Calculated properties

At the CHGNet 0.3.0 (machine-learned potential) level, VNi (P21/m) shows a softest optical mode frequency at q = 0 (negative if unstable) of 87.38 cm⁻¹.
At the MACE-MPA-0+D3(BJ) (machine-learned potential) level, AsS$_2$ (C2/m, no. 12) shows a softest optical mode frequency at q = 0 (negative if unstable) of -75.49 cm⁻¹.
At the DFT-r2SCAN level, CuBiOTe (P4/nmm, no. 129) (uniaxial ε_[100] = +1.5%, ε$_⊥$ = 0) shows a softest optical mode frequency at q = 0 (negative if unstable) of 12.80 cm⁻¹.
At the DFT-r2SCAN level, HfPd$_6$Zn (P4/mmm, no. 123) ((001) biaxial strain, ε = +1.5%) shows a softest optical mode frequency at q = 0 (negative if unstable) of 100.2 cm⁻¹.
According to DFT-PBEsol, BaZnO$_2$ (P3$_1$21, no. 152) (-1.2% uniaxial strain parallel to [0001]) has a softest optical mode frequency at q = 0 (negative if unstable) of 71.02 cm⁻¹, an average ε$_∞$ of 4.266, an orientationally averaged refractive index in the long-wavelength limit of 2.065 and an optical birefringence (extraordinary minus ordinary) of 0.007.
At the DFT-PBEsol level, Ru$_2$NiAl$_3$ (P$\bar{3}$m1, no. 164) shows a softest optical mode frequency at q = 0 (negative if unstable) of 187.2 cm⁻¹.
At the DFT-PBEsol level, Ag$_2$Cu$_3$Al$_2$ (C2/m, no. 12) shows a softest optical mode frequency at q = 0 (negative if unstable) of 81.33 cm⁻¹.
At the PET-OMat-S (machine-learned potential) level, Na2SnMg2Te4 (C2/m) shows a softest optical mode frequency at q = 0 (negative if unstable) of -31.40 cm⁻¹.
At the HSEsol level, Nb$_3$Rh (Fm$\bar{3}$m, no. 225) shows a softest optical mode frequency at q = 0 (negative if unstable) of 177.7 cm⁻¹.
At the DFT-r2SCAN level, LaTaO4 (I41/amd) (on the lattice of LaVO4) shows a softest optical mode frequency at q = 0 (negative if unstable) of -85.01 cm⁻¹.
According to HSE12, tetragonal Pt$_2$Si ((100) biaxial strain, ε = +1.2%) has a softest optical mode frequency at q = 0 (negative if unstable) of 134.3 cm⁻¹.
According to DFT (LDA), ordered Sc$_{0.25}$In$_{0.75}$N (P$\bar{4}$3m, no. 215) has a softest optical mode frequency at q = 0 (negative if unstable) of 114.7 cm⁻¹.